Calculated properties

r2SCAN+rVV10 run on P41212 TeO2(101) on Fm-3m Au(100) (remark: this method missed its lab check) finished: static permittivity of the film along the normal = 22.4
r2SCAN+rVV10 run on WC (112̄0) (P6̄m2) with a SiO₂ (101) (P4₁2₁2) overlayer (remark: this method missed its lab check) finished: static permittivity of the film along the normal = 4.05
r2SCAN+rVV10 run on WC (101̄0) (P6̄m2) with a CaZrO₃ (010) (Pnma) overlayer (remark: it rests on a soft mode; this method missed its lab check) finished: static permittivity of the film along the normal = 47.5
r2SCAN+rVV10 run on Pd (110) (Fm3̄m) with a ScAlN₂ (110) (Pmc2₁) overlayer (remark: this method missed its lab check) finished: static permittivity of the film along the normal = 10.3
r2SCAN+rVV10 run on P-3m1 Ca(OH)2(0001) on Fm-3m Rh(111) (remark: this method missed its lab check) finished: static permittivity of the film along the normal = 4.30
r2SCAN+rVV10 run on WC (101̄0) (P6̄m2) with a LaOBr (001) (P4/nmm) overlayer (remark: this method missed its lab check) finished: static permittivity of the film along the normal = 11.1
r2SCAN+rVV10 run on Ta (100) (Im3̄m) with a HfZrO₄ (001) (P1̄) overlayer (remark: this method missed its lab check) finished: static permittivity of the film along the normal = 15.4
r2SCAN+rVV10 run on Fm-3m SrF2(110) on Pm-3m FeCo(110) (remark: this method missed its lab check) finished: static permittivity of the film along the normal = 6.39
r2SCAN+rVV10 run on R-3c LaAlO3(11-20), distorted by relaxation, on Fm-3m TiN(100) (remark: this method missed its lab check) finished: static permittivity of the film along the normal = 25.6
r2SCAN+rVV10 run on R3c LiTaO3(11-20) on Fm-3m Ni(100) (remark: it rests on a soft mode; this method missed its lab check) finished: static permittivity of the film along the normal = 51.5
r2SCAN+rVV10 run on Fm-3m HfO2(111) on monolayer WS2 (remark: it rests on a soft mode; this method missed its lab check) finished: static permittivity of the film along the normal = 34.1
r2SCAN+rVV10 run on ZrN (100) (Fm3̄m) with a LaOF (001) (P4/nmm) overlayer (remark: this method missed its lab check) finished: static permittivity of the film along the normal = 10.7
r2SCAN+rVV10 run on Nb (100) (Im3̄m) with a ZrO₂ (100) (Pca2₁) overlayer (remark: this method missed its lab check) finished: static permittivity of the film along the normal = 20.9
r2SCAN+rVV10 run on Ag (111) (Fm3̄m) with a Si₂CN₄ (100) (Aea2) overlayer (remark: this method missed its lab check) finished: static permittivity of the film along the normal = 5.12
r2SCAN+rVV10 run on Pmc21 AlGaN2(010) on P63/mmc Ti(10-11), which rearranged (remark: this method missed its lab check) finished: static permittivity of the film along the normal = 8.76
r2SCAN+rVV10 run on Ru (0001) (P6₃/mmc) with a HfO₂ (111) (Fm3̄m) (distorted by relaxation) overlayer (remark: it rests on a soft mode; this method missed its lab check) finished: static permittivity of the film along the normal = 37.5